r2SCAN meta-GGA predicts that an In atom (bonded to 5 O; 3.73 Å from the defect) at an O vacancy holding two H (charge +2; as one H on metal and a hydroxyl; the missing O was bonded to 3 Ga; nearest metals Ga at 1.6 Å, Ga at 2.1 Å, Ga at 2.7 Å, Ga at 2.9 Å and In at 3.4 Å) in melt-quenched amorphous InGaZnO4 (quench rate 3 K/ps) (remark: not checked against measurements; a learned potential made the glass; includes a lasting rearrangement of the glass; without the cell's charged background, about 0.2 eV higher per unit of positive charge; with the core hole its sign may differ) has an initial-state ΔBE(In 1s) vs. the In mean in the defect-free film of 0.02 eV and a ΔEB(In 1s, initial state) with respect to the same site in the defect-free cell of 0.01 eV.